Calculated properties

formula  space group  system  method  result
SnSr2H8  C2/m, No. 12  (001)-plane biaxial strain: +1%  PBEsol  volume 14.4 Å³ per atom
Mo6W  C2/m, No. 12  (001)-plane biaxial strain: +0.8%  EAM (force field)  energy relative to the unstrained cell 2.817 meV/atom; mean in-plane stress, positive in tension 3.589 GPa